Simulation summary

Compound & Symmetry & Functional & Result \\
\hline
Y$_2$Ge & #63 & r2SCAN & average QTAIM charge of Y 1.17 e; average QTAIM charge of Ge -2.34 e \\
PtNiCoTa & #47 & r2SCAN & average QTAIM charge of Ta 1.50 e; average QTAIM charge of Co -0.14 e; average QTAIM charge of Ni -0.20 e; average QTAIM charge of Pt -1.16 e \\
Cu$_3$Y$_2$ & #63 & r2SCAN & average QTAIM charge of Y 1.59 e; average QTAIM charge of Cu -1.06 e \\
Sn$_3$ZnY$_3$ & #12 & r2SCAN & average QTAIM charge of Y 1.53 e; average QTAIM charge of Zn -0.50 e; average QTAIM charge of Sn -1.36 e \\
MgSO3 & P21/c & r2SCAN & average QTAIM charge of Mg 1.79 e; average QTAIM charge of S 2.62 e; average QTAIM charge of O -1.47 e \\
Ti4Nb3Sn & P4/mmm & r2SCAN & average QTAIM charge of Ti 0.82 e; average QTAIM charge of Nb -0.65 e; average QTAIM charge of Sn -1.36 e \\
Zn$_6$Nb$_2$Hf & #166 & r2SCAN & average QTAIM charge of Hf 1.40 e; average QTAIM charge of Nb 0.82 e; average QTAIM charge of Zn -0.51 e \\
Pt$_5$Ni$_6$V & #71 & r2SCAN & average QTAIM charge of V 1.28 e; average QTAIM charge of Ni 0.25 e; average QTAIM charge of Pt -0.55 e \\
ZnCuCa & #44 & r2SCAN & average QTAIM charge of Ca 1.35 e; average QTAIM charge of Cu -0.78 e; average QTAIM charge of Zn -0.57 e \\
C$_{20}$H$_{30}$Br$_2$Th & #42 & r²SCAN+rVV10 & average QTAIM charge of Th 2.30 e; average QTAIM charge of C -0.09 e; average QTAIM charge of H 0.03 e; average QTAIM charge of Br -0.66 e \\
BeTlRbBr$_4$ & #11 & r²SCAN+rVV10 & average QTAIM charge of Rb 0.84 e; average QTAIM charge of Tl 0.73 e; average QTAIM charge of Be 1.68 e; average QTAIM charge of Br -0.81 e \\
BiScYSe & #160 & r²SCAN+rVV10 & average QTAIM charge of Y 1.57 e; average QTAIM charge of Sc 1.57 e; average QTAIM charge of Bi -1.54 e; average QTAIM charge of Se -1.60 e \\
Zr2Mn & P-3m1 & r2SCAN & average QTAIM charge of Zr 0.47 e; average QTAIM charge of Mn -0.94 e \\
Ca2MgIr2Al & Ibam & r2SCAN & average QTAIM charge of Ca 1.33 e; average QTAIM charge of Mg 1.52 e; average QTAIM charge of Ir -3.03 e; average QTAIM charge of Al 1.88 e \\
HgK$_4$As$_2$ & #166 & r²SCAN+rVV10 & average QTAIM charge of K 0.75 e; average QTAIM charge of Hg -0.40 e; average QTAIM charge of As -1.31 e \\
Ca2LaRh2 & Immm & r2SCAN & average QTAIM charge of Ca 1.29 e; average QTAIM charge of La 0.94 e; average QTAIM charge of Rh -1.76 e \\